First-principles data

Formula & System & Method & Remark & Forward barrier E$_{a}$,fwd, referenced to the adsorbed reactant [eV] \\
\hline
the reaction WF6* → WF5* + F* on Si-terminated tetragonal WSi2(112) precovered with 7.2 H per nm² & 1.24 nm² cell & RPBE//rev-vdW-DF2 & the layer rearranges into a higher form than its reference, and a lower one may exist; only an estimate, as no saddle converged; the reactant is unbound in this method, so this means little & 0.46 \\